Relaxed structures from a DFT study of Si3H8 adsorbed on Si-terminated TaSi2(10-12) precovered with 7.9 Br per nm²

They can include metastable forms and reference structures, such as a clean host or a free molecule. Learned potentials proposed many of the starting structures, and made any amorphous part.

A slab (Br12H8Si63Ta27), relaxed in rev-vdW-DF2 with the first 45 atoms held:
110
Lattice="14.3049 0 0 -4.6427 10.6756 0 0 0 27.5" pbc="T T F"
Si 10.787 1.638 6
Si 6.519 2.264 6.038
Si -0.298 5.197 6
Si 9.74 5.822 6.038
Si 2.923 8.755 6
Si -1.344 9.381 6.038
Si 13.721 0.529 6.488
Si 2.636 4.087 6.488
Si 5.857 7.646 6.488
Ta 8.317 0.564 6.88
Si 4.068 1.101 6.86
Ta 11.538 4.123 6.88
Si 7.289 4.66 6.86
Ta 0.454 7.681 6.88
Si 10.509 8.218 6.86
Ta 0.257 3.004 7.31
Ta 3.478 6.563 7.31
Ta 6.698 10.121 7.31
Ta 1.67 0.107 7.74
Ta 4.891 3.665 7.74
Ta 8.112 7.224 7.74
Si 9.069 3.049 7.759
Si -2.015 6.607 7.759
Si 1.205 10.166 7.759
Si 12.182 1.921 8.132
Si 1.098 5.48 8.132
Si 4.319 9.038 8.132
Si 6.761 2.045 8.581
Si 2.493 2.671 8.62
Si 9.981 5.604 8.581
Si 5.714 6.229 8.62
Si -1.103 9.162 8.581
Si 8.935 9.788 8.62
Si 9.695 0.936 9.069
Si -1.389 4.494 9.069
Si 1.831 8.053 9.069
Si 0.042 1.508 9.442
Si 3.263 5.067 9.442
Si 6.483 8.625 9.442
Ta 4.291 0.971 9.461
Ta 7.512 4.53 9.461
Ta 10.733 8.088 9.461
Ta 10.536 3.411 9.891
Ta -0.548 6.97 9.891
Ta 2.672 10.528 9.891
Ta 11.949 0.525 10.277
Si 5.06 3.455 10.317
Ta 0.853 4.09 10.314
Si 8.26 6.986 10.313
Ta 4.101 7.622 10.342
Si -2.769 10.599 10.34
Si 8.19 2.327 10.704
Si 11.333 5.859 10.66
Si 0.284 9.43 10.704
Si 2.701 2.441 11.126
Si 4.938 10.225 11.133
Si 12.802 3.107 11.159
Si 1.731 6.7 11.211
Si 9.129 9.573 11.194
Si 5.89 5.992 11.316
Si 5.696 1.335 11.715
Si -2.186 8.533 11.74
Si 8.874 4.908 11.825
Ta 6.766 8.555 11.946
Ta 0.277 1.45 12.026
Ta 3.492 4.9 11.983
Si -0.896 5.439 12.024
Si 2.447 8.999 12.063
Si 10.391 1.923 12.181
Ta 9.783 7.364 12.342
Ta 6.556 3.728 12.432
Ta 3.287 0.281 12.575
Ta 7.992 0.803 12.799
Ta 11.152 4.443 12.834
Si 12.222 0.308 12.856
Ta 0.054 7.943 12.892
Si 1.148 5.165 12.99
Si 4.475 8.122 12.973
Si -3.746 9.921 13.128
Si 4.178 2.72 13.194
Si 7.438 6.355 13.264
Si 0.993 10.271 13.486
Si -2.224 6.762 13.563
Si 12.782 2.561 13.722
Si 1.779 2.951 13.728
Si 8.88 3.125 13.721
Si 5.46 10.209 13.841
Br 3.92 6.289 14.347
Br 9.733 8.633 14.871
Br 5.593 3.341 15.01
Br -1.651 10.584 15.201
Br 6.935 0.219 15.286
Br 0.657 7.518 15.341
Br 11.596 5.391 15.433
Br 7.386 6.291 15.54
Br 12.919 1.989 15.925
Br 9.064 3.005 16.002
Br 1.94 3.341 15.974
Br 5.789 9.751 16.04
H -2.379 7.849 17.342
H 1.09 0.545 17.948
H 0.166 10.469 17.871
H -0.463 6.856 18.463
Si -1.556 7.867 18.589
Si -0.765 10.043 18.962
Si 2.014 0.789 19.097
H 2.403 2.231 19.106
H -2.438 7.475 19.73
H -0.013 10.093 20.256
H 1.278 0.486 20.362

A slab (Br12H8Si63Ta27), relaxed in rev-vdW-DF2 with the first 45 atoms held:
110
Lattice="14.3049 0 0 -4.6427 10.6756 0 0 0 27.5" pbc="T T F"
Si 10.787 1.638 6
Si 6.519 2.264 6.038
Si -0.298 5.197 6
Si 9.74 5.822 6.038
Si 2.923 8.755 6
Si -1.344 9.381 6.038
Si 13.721 0.529 6.488
Si 2.636 4.087 6.488
Si 5.857 7.646 6.488
Ta 8.317 0.564 6.88
Si 4.068 1.101 6.86
Ta 11.538 4.123 6.88
Si 7.289 4.66 6.86
Ta 0.454 7.681 6.88
Si 10.509 8.218 6.86
Ta 0.257 3.004 7.31
Ta 3.478 6.563 7.31
Ta 6.698 10.121 7.31
Ta 1.67 0.107 7.74
Ta 4.891 3.665 7.74
Ta 8.112 7.224 7.74
Si 9.069 3.049 7.759
Si -2.015 6.607 7.759
Si 1.205 10.166 7.759
Si 12.182 1.921 8.132
Si 1.098 5.48 8.132
Si 4.319 9.038 8.132
Si 6.761 2.045 8.581
Si 2.493 2.671 8.62
Si 9.981 5.604 8.581
Si 5.714 6.229 8.62
Si -1.103 9.162 8.581
Si 8.935 9.788 8.62
Si 9.695 0.936 9.069
Si -1.389 4.494 9.069
Si 1.831 8.053 9.069
Si 0.042 1.508 9.442
Si 3.263 5.067 9.442
Si 6.483 8.625 9.442
Ta 4.291 0.971 9.461
Ta 7.512 4.53 9.461
Ta 10.733 8.088 9.461
Ta 10.536 3.411 9.891
Ta -0.548 6.97 9.891
Ta 2.672 10.528 9.891
Ta 11.95 0.518 10.272
Si 5.045 3.454 10.305
Ta 0.852 4.09 10.312
Si 8.262 7 10.317
Ta 4.098 7.62 10.336
Si -2.773 10.573 10.346
Si 8.183 2.313 10.694
Si 11.33 5.882 10.676
Si 0.272 9.432 10.699
Si 2.688 2.428 11.132
Si 4.938 10.21 11.126
Si 12.806 3.107 11.158
Si 1.728 6.679 11.198
Si 9.141 9.566 11.204
Si 5.881 6.007 11.307
Si 5.696 1.336 11.703
Si 8.86 4.908 11.751
Si -2.208 8.464 11.83
Ta 6.766 8.549 11.945
Ta 0.272 1.442 12.03
Ta 3.485 4.883 11.985
Si 2.445 8.988 12.045
Si 10.409 1.887 12.135
Si -0.921 5.461 12.059
Ta 6.508 3.748 12.42
Ta 9.749 7.347 12.394
Ta 3.302 0.247 12.548
Ta 7.993 0.772 12.803
Ta 11.106 4.383 12.791
Si 12.232 0.339 12.851
Ta 0.084 7.94 12.861
Si 1.13 5.165 12.997
Si 4.474 8.145 12.981
Si 4.156 2.69 13.197
Si -3.746 9.931 13.164
Si 7.401 6.332 13.28
Si 8.785 3.108 13.492
Si 0.999 10.281 13.469
Si 12.844 2.656 13.735
Si 1.753 2.958 13.735
Si -2.285 6.648 13.728
Si 5.485 10.232 13.841
Br 3.949 6.26 14.312
Br 9.489 8.723 14.832
Br 5.606 3.354 15.012
Br -1.756 10.422 15.149
Br 0.904 7.547 15.229
Br 6.942 0.238 15.29
Br 9.937 3.995 15.278
Br 7.245 6.367 15.57
Br 12.948 2.001 15.926
Br 1.962 3.277 15.988
Br -2.255 6.597 16.017
Br 5.783 9.847 16.061
H 4.428 1.712 17.491
H 0.889 0.148 17.588
H -0.554 8.742 17.765
H 10.244 8.589 18.481
Si -3.384 9.904 18.705
H 6.21 0.782 18.841
Si 4.731 1 18.768
Si -1.055 9.629 18.86
H 4.326 1.879 19.907
H -3.892 10.488 19.983
H -0.743 8.964 20.166

A slab (Br12H8Si63Ta27), relaxed in rev-vdW-DF2 with the first 45 atoms held:
110
Lattice="14.3049 0 0 -4.6427 10.6756 0 0 0 27.5" pbc="T T F"
Si 10.787 1.638 6
Si 6.519 2.264 6.038
Si -0.298 5.197 6
Si 9.74 5.822 6.038
Si 2.923 8.755 6
Si -1.344 9.381 6.038
Si 13.721 0.529 6.488
Si 2.636 4.087 6.488
Si 5.857 7.646 6.488
Ta 8.317 0.564 6.88
Si 4.068 1.101 6.86
Ta 11.538 4.123 6.88
Si 7.289 4.66 6.86
Ta 0.454 7.681 6.88
Si 10.509 8.218 6.86
Ta 0.257 3.004 7.31
Ta 3.478 6.563 7.31
Ta 6.698 10.121 7.31
Ta 1.67 0.107 7.74
Ta 4.891 3.665 7.74
Ta 8.112 7.224 7.74
Si 9.069 3.049 7.759
Si -2.015 6.607 7.759
Si 1.205 10.166 7.759
Si 12.182 1.921 8.132
Si 1.098 5.48 8.132
Si 4.319 9.038 8.132
Si 6.761 2.045 8.581
Si 2.493 2.671 8.62
Si 9.981 5.604 8.581
Si 5.714 6.229 8.62
Si -1.103 9.162 8.581
Si 8.935 9.788 8.62
Si 9.695 0.936 9.069
Si -1.389 4.494 9.069
Si 1.831 8.053 9.069
Si 0.042 1.508 9.442
Si 3.263 5.067 9.442
Si 6.483 8.625 9.442
Ta 4.291 0.971 9.461
Ta 7.512 4.53 9.461
Ta 10.733 8.088 9.461
Ta 10.536 3.411 9.891
Ta -0.548 6.97 9.891
Ta 2.672 10.528 9.891
Ta 11.952 0.508 10.269
Si 5.037 3.455 10.307
Ta 0.854 4.085 10.304
Si 8.266 7.016 10.296
Ta 4.092 7.611 10.332
Si -2.796 10.57 10.387
Si 8.182 2.314 10.681
Si 11.352 5.885 10.666
Si 0.25 9.431 10.7
Si 2.684 2.411 11.146
Si 4.95 10.195 11.103
Si 12.836 3.106 11.162
Si 1.721 6.651 11.187
Si 5.884 6.008 11.3
Si 9.228 9.622 11.329
Si 5.705 1.351 11.689
Si 8.854 4.909 11.723
Si -2.279 8.501 11.763
Ta 6.803 8.555 11.942
Ta 3.468 4.883 12.005
Si 2.46 8.935 12.046
Ta 0.287 1.454 12.112
Si 10.423 1.866 12.122
Si -0.888 5.454 12.071
Ta 6.498 3.746 12.408
Ta 9.74 7.297 12.356
Ta 3.363 0.234 12.565
Si 12.273 0.323 12.847
Ta 8.025 0.757 12.768
Ta 11.095 4.359 12.761
Ta 0.006 7.994 12.894
Si 4.517 8.17 12.977
Si 1.145 5.395 13.144
Si 4.13 2.675 13.208
Si 7.406 6.318 13.28
Si 8.773 3.098 13.441
Si 1.094 10.268 13.433
Si 12.809 2.66 13.733
Si 1.736 3.153 13.707
Si -2.428 6.54 13.814
Si 5.535 10.252 13.826
H -1.328 7.726 14.137
Si -3.586 10.671 14.058
Br 4.083 6.239 14.282
H 3.522 0.426 14.478
Br 9.563 8.659 14.643
Br 5.623 3.312 15.01
Si -0.951 9.502 14.964
Br 1.003 6.851 15.123
Br 9.855 3.985 15.237
Br 7.083 0.245 15.261
H -2.245 8.939 15.422
Br 7.259 6.39 15.579
Br 12.805 2.396 15.988
Br 2.054 3.642 15.951
Br -2.334 6.353 16.145
Br 5.872 9.925 16.051
Br 1.214 0.445 16.315
Si -0.102 9.909 17.167
H 4.829 0.692 17.331
H 2.875 8.535 17.258
H -1.304 9.579 17.995
Si 1.633 8.597 18.08
H 1.117 7.215 18.314
H 1.96 9.215 19.402

A slab (Br12H8Si63Ta27), relaxed in rev-vdW-DF2 with the first 45 atoms held:
110
Lattice="14.3049 0 0 -4.6427 10.6756 0 0 0 27.5" pbc="T T F"
Si 10.787 1.638 6
Si 6.519 2.264 6.038
Si -0.298 5.197 6
Si 9.74 5.822 6.038
Si 2.923 8.755 6
Si -1.344 9.381 6.038
Si 13.721 0.529 6.488
Si 2.636 4.087 6.488
Si 5.857 7.646 6.488
Ta 8.317 0.564 6.88
Si 4.068 1.101 6.86
Ta 11.538 4.123 6.88
Si 7.289 4.66 6.86
Ta 0.454 7.681 6.88
Si 10.509 8.218 6.86
Ta 0.257 3.004 7.31
Ta 3.478 6.563 7.31
Ta 6.698 10.121 7.31
Ta 1.67 0.107 7.74
Ta 4.891 3.665 7.74
Ta 8.112 7.224 7.74
Si 9.069 3.049 7.759
Si -2.015 6.607 7.759
Si 1.205 10.166 7.759
Si 12.182 1.921 8.132
Si 1.098 5.48 8.132
Si 4.319 9.038 8.132
Si 6.761 2.045 8.581
Si 2.493 2.671 8.62
Si 9.981 5.604 8.581
Si 5.714 6.229 8.62
Si -1.103 9.162 8.581
Si 8.935 9.788 8.62
Si 9.695 0.936 9.069
Si -1.389 4.494 9.069
Si 1.831 8.053 9.069
Si 0.042 1.508 9.442
Si 3.263 5.067 9.442
Si 6.483 8.625 9.442
Ta 4.291 0.971 9.461
Ta 7.512 4.53 9.461
Ta 10.733 8.088 9.461
Ta 10.536 3.411 9.891
Ta -0.548 6.97 9.891
Ta 2.672 10.528 9.891
Ta 11.95 0.518 10.272
Si 5.045 3.454 10.305
Ta 0.852 4.09 10.312
Si 8.263 7.001 10.317
Ta 4.098 7.62 10.335
Si -2.773 10.573 10.347
Si 8.183 2.314 10.692
Si 11.33 5.883 10.677
Si 0.271 9.432 10.699
Si 2.688 2.428 11.132
Si 4.938 10.209 11.125
Si 12.806 3.107 11.159
Si 1.728 6.679 11.199
Si 9.142 9.567 11.207
Si 5.881 6.006 11.307
Si 5.695 1.336 11.7
Si 8.861 4.908 11.75
Si -2.209 8.465 11.832
Ta 6.766 8.549 11.946
Ta 0.272 1.441 12.031
Ta 3.485 4.883 11.985
Si 2.445 8.987 12.044
Si 10.408 1.888 12.134
Si -0.922 5.463 12.061
Ta 6.508 3.748 12.419
Ta 9.748 7.347 12.396
Ta 3.299 0.248 12.553
Ta 7.992 0.774 12.797
Ta 11.106 4.384 12.792
Si 12.23 0.34 12.851
Ta 0.084 7.939 12.861
Si 1.13 5.156 12.994
Si 4.473 8.141 12.98
Si 4.159 2.688 13.197
Si -3.745 9.931 13.173
Si 7.399 6.33 13.279
Si 8.785 3.108 13.493
Si 0.994 10.281 13.463
Si 12.844 2.655 13.736
Si 1.759 2.95 13.739
Si -2.285 6.65 13.732
Si 5.48 10.232 13.838
Br 3.945 6.259 14.314
Br 9.471 8.718 14.829
Br 5.609 3.356 15.012
Br 0.9 7.561 15.233
Br -1.782 10.407 15.156
Br 6.95 0.238 15.269
Br 9.939 3.998 15.276
Br 7.239 6.36 15.57
Br 12.945 2.001 15.929
Br 1.971 3.273 15.992
Br -2.254 6.607 16.022
Br 5.761 9.848 16.062
H 4.555 1.378 17.343
H 8.189 2.111 17.469
H 2.359 9.237 18
H 6.891 4.008 18.233
Si 7.248 2.587 18.531
Si 5.336 1.223 18.61
H 0.083 8.754 18.697
Si 1.262 9.641 18.933
H 4.466 1.676 19.741
H 7.965 2.536 19.84
H 1.744 9.449 20.333

A slab (Br12H8Si63Ta27), relaxed in rev-vdW-DF2 with the first 45 atoms held:
110
Lattice="14.3049 0 0 -4.6427 10.6756 0 0 0 27.5" pbc="T T F"
Si 10.787 1.638 6
Si 6.519 2.264 6.038
Si -0.298 5.197 6
Si 9.74 5.822 6.038
Si 2.923 8.755 6
Si -1.344 9.381 6.038
Si 13.721 0.529 6.488
Si 2.636 4.087 6.488
Si 5.857 7.646 6.488
Ta 8.317 0.564 6.88
Si 4.068 1.101 6.86
Ta 11.538 4.123 6.88
Si 7.289 4.66 6.86
Ta 0.454 7.681 6.88
Si 10.509 8.218 6.86
Ta 0.257 3.004 7.31
Ta 3.478 6.563 7.31
Ta 6.698 10.121 7.31
Ta 1.67 0.107 7.74
Ta 4.891 3.665 7.74
Ta 8.112 7.224 7.74
Si 9.069 3.049 7.759
Si -2.015 6.607 7.759
Si 1.205 10.166 7.759
Si 12.182 1.921 8.132
Si 1.098 5.48 8.132
Si 4.319 9.038 8.132
Si 6.761 2.045 8.581
Si 2.493 2.671 8.62
Si 9.981 5.604 8.581
Si 5.714 6.229 8.62
Si -1.103 9.162 8.581
Si 8.935 9.788 8.62
Si 9.695 0.936 9.069
Si -1.389 4.494 9.069
Si 1.831 8.053 9.069
Si 0.042 1.508 9.442
Si 3.263 5.067 9.442
Si 6.483 8.625 9.442
Ta 4.291 0.971 9.461
Ta 7.512 4.53 9.461
Ta 10.733 8.088 9.461
Ta 10.536 3.411 9.891
Ta -0.548 6.97 9.891
Ta 2.672 10.528 9.891
Ta 11.951 0.516 10.295
Si 5.051 3.469 10.312
Ta 0.85 4.04 10.257
Si 8.276 7.003 10.337
Ta 4.101 7.632 10.324
Si -2.787 10.582 10.359
Si 8.182 2.321 10.687
Si 11.383 5.889 10.678
Si 0.282 9.426 10.67
Si 2.727 2.446 11.131
Si 12.785 3.091 11.137
Si 4.938 10.215 11.127
Si 9.131 9.551 11.23
Si 5.881 6.001 11.291
Si 1.69 6.621 11.264
Si 5.669 1.346 11.714
Si 8.872 4.838 11.665
Si -2.195 8.483 11.767
Ta 3.468 4.888 11.972
Ta 6.763 8.555 11.96
Si 2.449 9.004 12.031
Ta 0.293 1.451 12.073
Si 10.382 1.902 12.175
Si -0.761 5.456 12.162
Ta 6.556 3.733 12.417
Ta 9.772 7.239 12.484
Ta 3.212 0.28 12.622
Ta 7.978 0.813 12.772
Si 1.033 4.125 12.844
Ta 11.125 4.459 12.798
Ta 0.1 8.005 12.836
Si 12.235 0.368 12.899
Si 4.455 8.149 12.982
Si 4.242 2.746 13.194
Si 7.359 6.337 13.273
Si -3.928 9.786 13.31
Si 0.985 10.31 13.452
Si -2.123 6.756 13.643
Si 12.83 2.734 13.723
Si 8.873 3.168 13.704
Si 5.461 10.261 13.851
Si 2.033 2.319 14.007
Br 3.84 6.19 14.223
H 8.381 4.788 14.438
H 9.674 7.316 14.365
H 11.085 4.555 14.658
Si 9.719 5.623 14.724
Br 5.669 3.403 15.037
Br 1.048 7.522 15.112
Br 6.923 0.248 15.247
Br -1.404 10.346 15.216
Br 9.543 9.874 15.446
Br 6.829 6.78 15.485
Br -2.089 6.968 15.93
Br 12.893 2.521 15.981
Br 9.213 2.632 15.956
Br 5.744 9.968 16.084
Br 2.061 2.907 16.171
Si 9.522 5.736 17.111
H 9.49 7.203 17.413
H 8.201 5.153 17.499
H -1.79 5.029 18.292
Si 11.083 4.703 18.544
H 10.905 3.222 18.562
H 10.711 5.233 19.895

A slab (Br12H8Si63Ta27), relaxed in rev-vdW-DF2 with the first 45 atoms held:
110
Lattice="14.3049 0 0 -4.6427 10.6756 0 0 0 27.5" pbc="T T F"
Si 10.787 1.638 6
Si 6.519 2.264 6.038
Si -0.298 5.197 6
Si 9.74 5.822 6.038
Si 2.923 8.755 6
Si -1.344 9.381 6.038
Si 13.721 0.529 6.488
Si 2.636 4.087 6.488
Si 5.857 7.646 6.488
Ta 8.317 0.564 6.88
Si 4.068 1.101 6.86
Ta 11.538 4.123 6.88
Si 7.289 4.66 6.86
Ta 0.454 7.681 6.88
Si 10.509 8.218 6.86
Ta 0.257 3.004 7.31
Ta 3.478 6.563 7.31
Ta 6.698 10.121 7.31
Ta 1.67 0.107 7.74
Ta 4.891 3.665 7.74
Ta 8.112 7.224 7.74
Si 9.069 3.049 7.759
Si -2.015 6.607 7.759
Si 1.205 10.166 7.759
Si 12.182 1.921 8.132
Si 1.098 5.48 8.132
Si 4.319 9.038 8.132
Si 6.761 2.045 8.581
Si 2.493 2.671 8.62
Si 9.981 5.604 8.581
Si 5.714 6.229 8.62
Si -1.103 9.162 8.581
Si 8.935 9.788 8.62
Si 9.695 0.936 9.069
Si -1.389 4.494 9.069
Si 1.831 8.053 9.069
Si 0.042 1.508 9.442
Si 3.263 5.067 9.442
Si 6.483 8.625 9.442
Ta 4.291 0.971 9.461
Ta 7.512 4.53 9.461
Ta 10.733 8.088 9.461
Ta 10.536 3.411 9.891
Ta -0.548 6.97 9.891
Ta 2.672 10.528 9.891
Ta 11.956 0.525 10.295
Si 5.068 3.458 10.318
Ta 0.851 4.048 10.279
Si 8.265 7.005 10.315
Ta 4.106 7.638 10.34
Si -2.815 10.596 10.339
Si 8.182 2.321 10.685
Si 11.351 5.881 10.666
Si 0.295 9.433 10.682
Si 4.928 10.195 11.12
Si 2.641 2.441 11.223
Si 12.79 3.084 11.2
Si 1.73 6.704 11.222
Si 9.129 9.579 11.231
Si 5.916 6.031 11.311
Si 5.672 1.347 11.739
Si 8.876 4.87 11.699
Si -2.209 8.514 11.697
Ta 0.244 1.401 11.981
Ta 3.535 4.96 11.964
Ta 6.749 8.555 11.963
Si -0.779 5.439 12.054
Si 2.5 8.996 12.065
Si 10.34 1.872 12.161
Ta 6.579 3.741 12.415
Ta 9.743 7.307 12.408
Ta 3.3 0.233 12.492
Ta 7.968 0.804 12.768
Ta 11.13 4.434 12.84
Ta 0.047 7.989 12.823
Si 12.189 0.337 12.906
Si 1.259 4.77 12.869
Si 4.21 2.8 13.136
Si 4.441 7.868 13.051
Si 7.371 6.338 13.294
Si -3.837 9.863 13.272
Si -2.223 6.767 13.399
Si 0.995 10.258 13.464
Si 8.842 3.113 13.709
Si 5.375 10.146 13.793
Si 12.401 2.501 13.929
Br 0.729 2.844 14.284
Si 3.46 6.045 14.292
H 9.602 7.372 14.303
H 11.127 4.427 14.67
H 8.481 5.128 14.653
Si 9.863 5.753 14.694
Br 5.697 3.308 14.937
Br 1.464 7.197 14.986
Br 3.207 0.779 15.101
Br -1.568 8.045 15.227
Br 6.916 0.175 15.282
Br 9.685 9.93 15.436
Br 6.671 6.702 15.477
Br 8.943 2.853 16.03
Br 5.595 9.885 16.04
Br 12.37 2.102 16.172
H -0.979 5.12 16.548
Br 3.629 5.41 16.478
Si 10.299 6.172 16.997
H 10.16 7.639 17.234
Si -1.858 5.477 17.7
H 9.219 5.47 17.752
H -1.235 6.626 18.427
H 12.341 4.317 18.632

A slab (Br12H8Si63Ta27), relaxed in rev-vdW-DF2 with the first 45 atoms held:
110
Lattice="14.3049 0 0 -4.6427 10.6756 0 0 0 27.5" pbc="T T F"
Si 10.787 1.638 6
Si 6.519 2.264 6.038
Si -0.298 5.197 6
Si 9.74 5.822 6.038
Si 2.923 8.755 6
Si -1.344 9.381 6.038
Si 13.721 0.529 6.488
Si 2.636 4.087 6.488
Si 5.857 7.646 6.488
Ta 8.317 0.564 6.88
Si 4.068 1.101 6.86
Ta 11.538 4.123 6.88
Si 7.289 4.66 6.86
Ta 0.454 7.681 6.88
Si 10.509 8.218 6.86
Ta 0.257 3.004 7.31
Ta 3.478 6.563 7.31
Ta 6.698 10.121 7.31
Ta 1.67 0.107 7.74
Ta 4.891 3.665 7.74
Ta 8.112 7.224 7.74
Si 9.069 3.049 7.759
Si -2.015 6.607 7.759
Si 1.205 10.166 7.759
Si 12.182 1.921 8.132
Si 1.098 5.48 8.132
Si 4.319 9.038 8.132
Si 6.761 2.045 8.581
Si 2.493 2.671 8.62
Si 9.981 5.604 8.581
Si 5.714 6.229 8.62
Si -1.103 9.162 8.581
Si 8.935 9.788 8.62
Si 9.695 0.936 9.069
Si -1.389 4.494 9.069
Si 1.831 8.053 9.069
Si 0.042 1.508 9.442
Si 3.263 5.067 9.442
Si 6.483 8.625 9.442
Ta 4.291 0.971 9.461
Ta 7.512 4.53 9.461
Ta 10.733 8.088 9.461
Ta 10.536 3.411 9.891
Ta -0.548 6.97 9.891
Ta 2.672 10.528 9.891
Ta 0.855 4.048 10.235
Ta 11.955 0.518 10.307
Si 5.051 3.47 10.292
Si 8.266 7.008 10.319
Ta 4.092 7.62 10.317
Si -2.78 10.588 10.354
Si 8.179 2.325 10.675
Si 11.372 5.862 10.692
Si 0.296 9.431 10.689
Si 2.746 2.473 11.112
Si 4.921 10.213 11.138
Si 5.894 6.011 11.246
Si 9.122 9.571 11.218
Si 12.777 3.066 11.326
Si 1.684 6.622 11.27
Si 5.684 1.352 11.68
Si 8.867 4.935 11.737
Si -2.168 8.49 11.758
Ta 6.728 8.555 11.95
Ta 3.503 4.911 11.958
Ta 0.366 1.451 12.07
Si 10.416 1.933 12.11
Si -0.797 5.501 12.131
Si 2.441 8.998 12.06
Ta 6.518 3.768 12.378
Ta 9.765 7.344 12.391
Ta 3.283 0.309 12.562
Ta 7.95 0.809 12.778
Si 1.11 4.323 12.792
Ta 11.097 4.466 12.9
Ta 0.084 7.991 12.869
Si 4.428 7.956 12.907
Si 11.968 0.337 12.969
Si 4.233 2.736 13.178
Si 7.376 6.344 13.229
Si -3.728 9.87 13.153
Si 8.761 3.113 13.456
Si 0.978 10.323 13.459
Si -2.236 6.758 13.714
Si 5.258 10.038 13.83
Si 1.98 2.44 13.934
Br 3.893 6.188 14.319
Si 13.481 1.455 14.355
H 10.457 5.126 14.576
Br 9.387 8.621 14.757
Br -1.478 3.705 14.939
Br 5.644 3.372 15.02
H 8.516 3.618 15.119
Br -1.866 10.248 15.139
Br 0.923 7.516 15.186
Br 6.919 0.269 15.283
H 10.36 2.272 15.476
Si 10.079 3.752 15.462
Br 7.346 6.24 15.556
Br 1.981 3.03 16.119
Br -2.262 6.827 16.066
Br 5.562 9.58 16.053
Br 13.499 0.746 16.499
Si 10.026 4.373 17.748
H 9.063 7.488 17.724
H 8.935 3.445 18.198
H 11.319 3.794 18.235
Si 9.713 6.525 18.652
H 11.033 7.05 19.102
H 8.839 6.331 19.851
